Computed values

With PBEsol, we obtain for the band of the C-C stretch of CH3 bonded to C (mixed with the rock of CH3 bonded to C; the higher in wavenumber of 2 such; 3 modes per cell) at the reacting site after the step Si-H* + Hf(NEtMe)4 → Si-Hf(NEtMe)3* + HNEtMe on H-terminated Si(111) (one H per surface Si atom) (1.2 nm² cell) (remark: not checked against measurements; the product may have lower forms; rough, from few k-points) a sum of the two in-plane components of the infrared intensity per cell of 5.5 km/mol. Calculations on the band of the bend of OH bonded to Si (mixed with the Si-O stretch of OH bonded to Si; motion of the slab's own bonds; 2 modes per cell) at the reacting site before the step Ru(chd)(CO)3 → Ru(chd)(CO)2* + CO (chd = 1,3-cyclohexadiene) on (101) surface of α-cristobalite SiO2 with 4.9 Q³ silanols/nm² (1.6 nm² cell) with rev-vdW-DF2 (remark: not checked against measurements) yield a surface-normal component of the infrared intensity per cell of 22 km/mol. Calculations on the band of the O-H stretch of weakly hydrogen-bonded OH bonded to Al (one mode per cell) at the reacting site after the step O-H* + SiMe3(NMe2) → O-SiMe3* + HNMe2 on AlN(10-10) with 1 ML OH atop surface Al and 1 ML H atop surface N (one per site) (0.9 nm² cell) with PBEsol (remark: not checked against measurements; the product may have lower forms) yield a surface-normal component of the infrared intensity per cell of 74 km/mol. With PBEsol, we obtain for the band of the antisymmetric Mo-O stretch of O bonded to Cu and Mo (one mode per cell) at the reacting site after the step MoO2Cl2 → MoO2Cl* + Cl* on bare Cu(111) (0.9 nm² cell) (remark: not checked against measurements; the product may have lower forms) a surface-normal component of the infrared intensity per cell of 0.0 km/mol. Calculations on the band of the antisymmetric Hf-O stretch of O bonded to four Hf (one mode per cell) at the reacting site before the step O-H* + O-Hf(OH)3* → (O)2Hf(OH)2* + H2O (earlier: HfCl4 binds at O-H and loses Cl as HCl, then H2O replaces the grafted group's Cl with OH, releasing HCl (three times)) on hydroxylated (-111) face of monoclinic-phase HfO2 with singly coordinated OH at 2.3 nm⁻² and bridging OH at 2.3 nm⁻² (1.3 nm² cell) with rev-vdW-DF2 (remark: not checked against measurements; less sure, as it couples to atoms that were held) yield a surface-normal component of the infrared intensity per cell of 4.1 km/mol. Calculations on the band of the antisymmetric deformation of CH3 bonded to Si (6 modes per cell) at the reacting site after the step O-H* + SiMe3(NMe2) → O-SiMe3* + HNMe2 on GaAs(110), with one OH on each top Ga and one H on each top As (1.4 nm² cell) with PBEsol (remark: not checked against measurements; the product may have lower forms) yield a surface-normal component of the infrared intensity per cell of 9.3 km/mol. Calculations on the band of the O-H stretch of weakly hydrogen-bonded OH bonded to three La (the higher in wavenumber of 2 such; one mode per cell) at the reacting site before the step O-H* + O-HfCl3* → (O)2HfCl2* + HCl (earlier: HfCl4 binds at O-H and loses Cl as HCl) on hydroxylated (0001) surface of hexagonal La2O3 with 10.0 OH groups per square nanometer (1.2 nm² cell) with r²SCAN+rVV10 (remark: not checked against measurements; one of several forms of this termination) yield a surface-normal component of the infrared intensity per cell of 22 km/mol. With rev-vdW-DF2, we obtain for the band of the bend of OH bonded to two Zn (the lower in wavenumber of 2 such; one mode per cell) at the reacting site after the step O-H* + O-AlMe2* → (O)2AlMe* + CH4 (earlier: AlMe3 monomer binds at O-H and loses Me as CH4) on OH-terminated amorphous InGaZnO4 (6.9 OH nm⁻²) (1.2 nm² cell) (remark: not checked against measurements; one small patch, and a learned potential made the glass; the product may have lower forms) a surface-normal component of the infrared intensity per cell of 1.2 km/mol. With r²SCAN+rVV10, we obtain for the band of the umbrella of SiH3 bonded to Si (2 modes per cell) at the reacting site after the step Si2H6(g) → SiH3* + SiH3* (at the two atoms of one dimer (bare Si and bare Si)) on H/Si0.75Ge0.25(001)-(2×1) (covered except at the reacting site) (2.4 nm² cell) (remark: not checked against measurements; the product may have lower forms) a surface-normal component of the infrared intensity per cell of 200 km/mol. Calculations on the band of the O-C stretch of CH3 bonded to O (one mode per cell) at the reacting site before the step OMe* + H* → MeOH (earlier: MeOH dissociates at a bond to H) on bare Rh(111) surface (1.0 nm² cell) with r²SCAN+rVV10 (remark: not checked against measurements) yield a surface-normal component of the infrared intensity per cell of 58 km/mol. With r²SCAN+rVV10, we obtain for the band of the symmetric Hf-O stretch of OH bonded to Hf (mixed with the bend of OH bonded to Hf; antisymmetric Al-O stretch of OH bonded to two Al; one mode per cell) at the reacting site after the step O-H* + O-Hf(OH)3* → (O)2Hf(OH)2* + H2O (earlier: HfCl4 binds at O-H and loses Cl as HCl, then H2O replaces the grafted group's Cl with OH, releasing HCl (three times)) on hydroxylated α-Al2O3(0001), with 15.3 bridging OH per nm² (1.4 nm² cell) (remark: not checked against measurements; the product may have lower forms; less sure, as it couples to atoms that were held) a surface-normal component of the infrared intensity per cell of 100 km/mol. Calculations on the band of the in-plane vibration of H bonded to three Ru (the 2nd highest in wavenumber of 3 such; one mode per cell) at the reacting site after the step SiH2Cl* → SiH2* + Cl* (earlier: SiH2Cl2 dissociates at its bond to Cl) on bare Ru(0001) surface (1.0 nm² cell) with r²SCAN+rVV10 (remark: not checked against measurements; two H had left the Si atom beforehand, which the equation doesn't show; the product may have lower forms) yield a surface-normal component of the infrared intensity per cell of 0.1 km/mol. Calculations on the band of the umbrella of CH3 bonded to Zn (one mode per cell) at the reacting site after the step Zn(CH3)2(g) + H* → ZnCH3* + CH4(g) (at a surface P atom; with one H on each dimer) on H-terminated In0.5Ga0.5P(001) with 2×2 periodicity (1.3 nm² cell) with PBEsol (remark: not checked against measurements; the product may have lower forms; rough, from few k-points) yield a sum of the two in-plane components of the infrared intensity per cell of 1.4 km/mol. With rev-vdW-DF2, we obtain for the band of the Mo-O stretch of O bonded to Mo (one mode per cell) at the reacting site after the step MoO2Cl2 → MoO2Cl* + Cl* on adsorbate-free Ge(100) with tilted dimers in a p(2×2) arrangement (1.3 nm² cell) (remark: not checked against measurements; the product may have lower forms) a surface-normal component of the infrared intensity per cell of 0.6 km/mol. Calculations on the band of the umbrella of CH3 bonded to C (the higher in wavenumber of 2 such; 2 modes per cell) at the reacting site after the step Ru(dmbd)(CO)3 → Ru(dmbd)(CO)2* + CO* (dmbd = 2,3-dimethylbutadiene) on bare Mo(110) surface (1.1 nm² cell) with r²SCAN+rVV10 (remark: not checked against measurements; the product may have lower forms) yield a surface-normal component of the infrared intensity per cell of 1.8 km/mol. Calculations on the band of the bend of SiH bonded to three C (2 modes per cell) at the reacting site before the step H* + H* → H2(g) (at an atom of a step's edge and the lower terrace's nearest (C-H and Si-H); with very narrow terraces) on H/4H-SiC(0001) with bilayer steps (2.6 nm² cell) with r²SCAN+rVV10 (remark: not checked against measurements; less sure, as it couples to atoms that were held) yield a surface-normal component of the infrared intensity per cell of 0.2 km/mol. Calculations on the band of the Zr-O stretch of O bonded to Hf and Zr (mixed with the antisymmetric Zr-O stretch of O bonded to Hf and three Zr; the lower in wavenumber of 2 such; one mode per cell) at the reacting site after the step O-H* + O-HfCl3* → (O)2HfCl2* + HCl (earlier: HfCl4 binds at O-H and loses Cl as HCl) on hydroxylated m-ZrO2(-111) with 4.5 bridging OH/nm² (1.3 nm² cell) with PBEsol (remark: not checked against measurements; the product may have lower forms; less sure, as it couples to atoms that were held) yield a surface-normal component of the infrared intensity per cell of 6.8 km/mol. Calculations on the band of the rock of CH3 bonded to N (the highest in wavenumber of 3 such; 3 modes per cell) at the reacting site after the step O-H* + Hf(NMe2)4 → O-Hf(NMe2)3* + HNMe2 on hydroxylated MgO(111), with 13.1 bridging OH per nm² (0.9 nm² cell) with r²SCAN+rVV10 (remark: not checked against measurements; the product may have lower forms) yield a surface-normal component of the infrared intensity per cell of 12 km/mol. With r²SCAN+rVV10, we obtain for the band of the N-H stretch of weakly hydrogen-bonded NH bonded to Hf and Si (one mode per cell) at the reacting site after the step N-Hf(NH2)(NMe2)2* + NH3 → N-Hf(NH2)2(NMe2)* + HNMe2 (earlier: Hf(NMe2)4 binds at N-H and loses NMe2 as HNMe2, then NH3 replaces the grafted group's NMe2 with NH2, releasing HNMe2) on (0001) face of beta-Si3N4 carrying 6.0 NH2 sites and 6.0 NH sites per nm² (1.5 nm² cell) (remark: not checked against measurements; the product may have lower forms) a surface-normal component of the infrared intensity per cell of 1.4 km/mol. With r²SCAN+rVV10, we obtain for the band of the symmetric W-O stretch of O bonded to three W (one mode per cell) at the reacting site after the step MoO2Cl2 → MoOCl2* + O* on bare W(110) surface (1.1 nm² cell) (remark: not checked against measurements; the product may have lower forms) a surface-normal component of the infrared intensity per cell of 1.6 km/mol. With rev-vdW-DF2, we obtain for the band of the skeletal bend at C bonded to Mo and O (mixed with the skeletal bend at Mo bonded to three Al and five C; the 4th highest in wavenumber of 4 such; one mode per cell) at the reacting site after the step Mo(CO)6 → Mo(CO)5* + CO* on bare Al(111) (1.1 nm² cell) (remark: not checked against measurements; the product may have lower forms) a surface-normal component of the infrared intensity per cell of 0.0 km/mol. With PBEsol, we obtain for the band of the rock of CH3 bonded to Ga (the 2nd highest in wavenumber of 3 such; 2 modes per cell) at the reacting site after the step GaMe3 → GaMe2* + Me* on bare Ir(111) surface (1.0 nm² cell) (remark: not checked against measurements; the product may have lower forms) a surface-normal component of the infrared intensity per cell of 0.2 km/mol.